{"compound": "rhombohedral EuPtAl2", "space_group": "R-3m, No. 166", "method": "r²SCAN", "N(E) within ~0.2 eV of E_F [states/eV per atom]": 0.731, "mean Fermi speed [10⁵ m/s]": 3.206, "electron spin polarization in an energy window around E_F [%]": 69.94, "polycrystalline shear modulus in the Voigt-Reuss-Hill approximation [GPa]": 43.92, "Young's modulus E in the Hill approximation [GPa]": 109.4, "largest on-site spin moment [μB]": 7.003}